monoclinic hafnium oxide [P2₁/c, No. 14], W_Hf-V_Hf complex, charge -1, spin 1/2, about C1 symmetry, nucleus: O with 4 Hf at 2.12 to 2.25 Å, 2.74 Å from the atom with the most spin; DD-PBE0 on HSE06 geometries (remark: this charge is never the stable one); isotropic ¹⁷O HFCC -3.84 MHz; axial component of the ¹⁷O hyperfine tensor, (A∥ − A_iso)/2 -3.33 MHz; electric quadrupole interaction constant eQV_zz/h of O-17 -0.59 MHz; ∫(ρ↑ − ρ↓) dV over the atom's Voronoi cell 0.017 electrons